Calculated properties

[vdW-DF-cx] Pb2BrI3 (space group P3m1), neutral Br vacancy, 24-atom cell, from the pure elements (remark: doubtful: it includes the strain energy of another functional's geometry): ΔE_f = 3.0 eV
[DFT (PBEsol)] CoCuAl (space group F-43m), Fe substituting for Co, 1 in 8 (remark: doubtful): DOS within ~0.4 eV of E_F = 1.059 states/eV per atom, spin polarisation near the Fermi level = 1.76 %, total magnetic moment per cell = 1.174 μ_B, largest local spin magnetic moment μ_spin = 2.427 μ_B
[PET-OMat-S (machine-learned potential)] Ca₃Si₅Ge (space group R3): mean atomic volume = 22 Å³ per atom
[r2SCAN meta-GGA] GeSi3C3Sn (space group P3m1), (11-20) surface, 6.8 Å film: electron affinity (EA) = 4.3 eV